Computed values

Formula	Space group	Case	Theory	Remark	Result
InGaZnO4	#10	Co_Ga, Ga and Zn ordered in rows, charge +1, spin 3/2, about Cs symmetry, nucleus: Co with 5 O at 1.84 to 1.96 Å, part of the defect and with the most spin	PBEsol on HSE06 geometries	the ground state is unsure	net spin on the atom (in its Voronoi cell) 2.045 electrons
amorphous HfO2 film surface with an areal OH density of 6.7/nm²	-	inhibitor layer of pyrrole (bound by pyrrole + OH* → C4H4N* + H2O), lateral cell area: 1.19 nm²	r2SCAN+rVV10	this method missed its lab check on layers' densities and losses; one patch of a glass that a learned potential made; the full layer is unfavourable at 200 °C and 100 Pa	saturation coverage (until sites run out or further molecules gain over 0.5 eV less than the first) 3.3 molecules per nm²